Mg4ZrN4 (space group P-43m)
functional: HSEsol
computed band gap: 3.52 eV

ilmenite CdTiO3 (space group R-3)
functional: mBJ
remark: doubtful
hole mass (harmonic mean over directions): 2.097 m_e

AuAgO8I2 (space group R3m)
functional: MACE-MPA-0+D3(BJ) (machine-learned potential)
lowest optical phonon at the zone centre (negative if imaginary): -119.9 cm⁻¹

ordered Si0.5Sn0.5 (space group I-4m2), P = 4 GPa
functional: r2SCAN meta-GGA
volume: 20.5 Å³/atom

HgMg4S3Se2 (space group R3m)
functional: DFT (PBEsol)
mean electron effective mass: 0.14 m_e

Al5InSb6 (space group P31m), +2% biaxial strain in (0001), no Poisson relaxation
functional: GLLB-SC
computed band gap: 1.42 eV

Mg4Zn3O7 (space group Imm2)
functional: AM05
mean electron effective mass: 0.26 m_e

CaHgSn2 (space group P4/mmm)
functional: LAK
remark: doubtful
mean Fermi velocity: 6.875 10⁵ m/s